Mn5Si3-type pentatantalum trisilicide, scandium on the tantalum site (8-fold site), 1 of 20 replaced by GGA-PBE (remark: doubtful: it includes the strain energy of another functional's geometry) => substitution energy E_sub 0.24 eV
Cu2FN (space group P-4m2) by r²SCAN => D(E) averaged from about 0.4 eV below to about 0.4 eV above E_F 0.356 states/eV per atom
GeSiW, (001) film, ~12 Å thick ({101} of the parent tetragonal lattice) by GGA-PBEsol => cell parameter a 3.256 Å, b-axis lattice constant 8.636 Å, mean nearest-neighbour (NN) spacing 2.592 Å, z_max − z_min of the atomic positions 10.97 Å
ordered Hf0.5Ti0.5C (space group R-3m) by PET-MAD-S 1.6 (machine-learned potential) => formation energy per atom -1.07 eV per atom
PdPtSi2 (space group P21/m), neutral palladium-site vacancy, 32-atom simulation cell by rev-vdW-DF2 => D(E) averaged from about 0.4 eV below to about 0.4 eV above E_F 0.259 states/eV per atom
O4TiV(100) surface (space group Cmmm), 6.4 Å thick film by LDA => net magnetization 0.15 μB/atom
ordered KCl0.6Br0.4 (space group R-3m), strontium on the potassium site (site 3 of 3), Sr doping level: 20% by GGA-PBEsol (remark: doubtful: the moment doesn't fit the electron count, so bands are partly filled on this k-mesh) => calculated largest E_g near the Fermi energy 3.374 eV, calculated occupied-unoccupied gap 0.000 eV
BaSrTiSnO6 (space group Pmm2) by rigid-ion Morse (force field) (remark: doubtful) => G_Hill 90.87 GPa, Hill Young's modulus E_H 229.2 GPa, highest Gamma-point phonon wavenumber of the calculated cell 751.5 cm^-1, VRH Poisson's ratio 0.261, polycrystalline longitudinal sound velocity 6.738 km s⁻¹, polycrystalline transverse sound velocity 3.832 km s⁻¹